Computed values

Cu3InO2 in R-3m, no. 166, manganese replacing copper (Mn(Cu)), 1/12 substitution
functional: DFT (PBE)
density of states N(E) averaged over approximately E_F ± 0.4 eV: 0.170 states/eV per atom
DOS spin polarization near E_F: -47.92 %
total spin moment per cell: 4.034 μ_B
maximum spin magnetic moment on a single atom: 3.778 μ_B

Re3MoSb2S4 in Pm
functional: DFT (PBE)
density of states N(E) averaged over approximately E_F ± 0.4 eV: 0.434 states/eV per atom
energy relative to the composition-weighted average of Mo2SbS2 and Re2SbS2 in their P21/m forms: -18.43 meV atom⁻¹

Zr6Co4GeSi5 in Cm, V substituting for Zr (site 5 of 6), 8.33% V
functional: DFT (PBE)
density of states N(E) averaged over approximately E_F ± 0.4 eV: 0.742 states/eV per atom

NbZrTiHfO8 in P2, no. 3
functional: DFT (LDA)
density of states N(E) averaged over approximately E_F ± 0.4 eV: 0.336 states/eV per atom
DOS spin polarization near E_F: 28.11 %
maximum spin magnetic moment on a single atom: 0.261 μ_B
energy relative to the composition-weighted average of Hf2ZrNbO8 and Ti2ZrNbO8 in their C222 forms: 2.394 meV atom⁻¹

TaHfC2 in R-3m, no. 166, tungsten replacing tantalum (W(Ta)), doped with 25% tungsten
functional: DFT (PBEsol)
density of states N(E) averaged over approximately E_F ± 0.4 eV: 0.282 states/eV per atom

Cu2Ti3CrS8 in R-3m
functional: DFT (PBEsol)
remark: doubtful
density of states N(E) averaged over approximately E_F ± 0.4 eV: 0.349 states/eV per atom
DOS spin polarization near E_F: -4.48 %

VZrC2 in P4/mmm, no. 123, neutral missing carbon atom (Va(C)) (next to 4 V and 2 Zr), 32-atom supercell at +1.5% (001) epitaxial strain
functional: DFT (r2SCAN)
density of states N(E) averaged over approximately E_F ± 0.4 eV: 0.382 states/eV per atom

HfTa4C5 (tetratantalum hafnium pentacarbide) in C2/m, no. 12, neutral interstitial nitrogen (N(i)), calculated in a cell of 30 atoms
functional: DFT (PBEsol)
density of states N(E) averaged over approximately E_F ± 0.4 eV: 0.269 states/eV per atom

silver subfluoride (Ag2F), bismuth replacing silver (Bi(Ag)), 1/18 substitution
functional: DFT (r2SCAN)
density of states N(E) averaged over approximately E_F ± 0.4 eV: 0.148 states/eV per atom

RbCsSb2O6 in Fm-3m, no. 225
functional: DFT (PBEsol)
density of states N(E) averaged over approximately E_F ± 0.4 eV: 0.184 states/eV per atom

Zr6CN3 in R3, no. 146, neutral missing nitrogen atom (v(N)) (site 2 of 3), calculated in a cell of 30 atoms
functional: DFT (LDA)
density of states N(E) averaged over approximately E_F ± 0.4 eV: 0.606 states/eV per atom

Ti2CN in Pmm2, no. 25, neutral interstitial nitrogen (N(i)), calculated in a cell of 32 atoms
functional: DFT (PBE)
density of states N(E) averaged over approximately E_F ± 0.4 eV: 0.590 states/eV per atom

α-titanium, substitutional zirconium dopant (Zr(Ti)), 1/36 substitution
functional: PBE+rVV10L
density of states N(E) averaged over approximately E_F ± 0.4 eV: 1.276 states/eV per atom

AgAlTe2 (silver aluminum telluride) in R-3m, no. 166, neutral antisite silver on the aluminum sublattice (Ag(Al)), calculated in a cell of 52 atoms
functional: DFT (PBE)
density of states N(E) averaged over approximately E_F ± 0.4 eV: 0.376 states/eV per atom

CrWB8 in C2/m, no. 12
functional: DFT (PBEsol)
density of states N(E) averaged over approximately E_F ± 0.4 eV: 0.123 states/eV per atom

Mn3MgC in Pm-3m
functional: DFT (PBEsol)
density of states N(E) averaged over approximately E_F ± 0.4 eV: 0.912 states/eV per atom
DOS spin polarization near E_F: -25.44 %
elastic stiffness coefficient c11: 230.9 GPa
elastic stiffness coefficient c44: 60.45 GPa
maximum spin magnetic moment on a single atom: 1.845 μ_B